DFT results

- gaseous GeMe2(OH)2, name: dihydroxydimethylgermane: ωB97M-V without VV10//ωB97X-D3(BJ) dipole moment 0.81 D
- an isolated pair of neutral Li and Si atoms, lowest electronic state found, positive if the Si end is positive: scalar-relativistic r2SCAN dipole moment function μ(R) at R = 2 Å -4.96 D